First-principles data

Mg2Rh2Al (space group P4/mmm) by r²SCAN → ΔEf -0.7 eV per atom
rhombohedral N2ThZr (space group R-3m) by r²SCAN → atomic volume 14 A^3/atom
beta-NTa2(20-21) surface by r²SCAN → work function φ 3.6 eV
hexagonal Sn3Ti3V2 (space group P63/mcm) by r²SCAN → calculated density 6.85 g/cm3, atomisation energy per atom 4.44 eV per atom, N(EF) 0.49 per eV per atom